When W2Mo2P5As3 (space group Cm) is calculated with MS1, the density of electronic states g(E) within roughly 0.4 eV on either side of the Fermi level is 0.198 states/eV per atom. When CuGeSiP₃ (space group No. 8) (under biaxial strain of -2.25% in the (100) plane, other dimensions fixed) is calculated with r²SCAN, the density of electronic states g(E) within roughly 0.4 eV on either side of the Fermi level is 0.153 states/eV per atom, the strain-induced change in total energy is 14.73 meV/atom and the mean in-plane stress (negative in compression) is -5.789 GPa.